First-principles data

AlMn₂V [No. 225] | DFT-r2SCAN | permittivity at 633 nm (ε1): 5.1 | permittivity at 633 nm (ε2): 15
La2PdCu4Ga3 [P-4m2] | DFT-r2SCAN | permittivity at 633 nm (ε1): -8.8 | permittivity at 633 nm (ε2): 15
AlAu₂Sr₂ [No. 43] | DFT-r2SCAN | permittivity at 633 nm (ε1): -10 | permittivity at 633 nm (ε2): 14
Ag₂BaSbTe₄ [No. 23] | r²SCAN+rVV10 | permittivity at 633 nm (ε1): 8.0 | permittivity at 633 nm (ε2): 9.5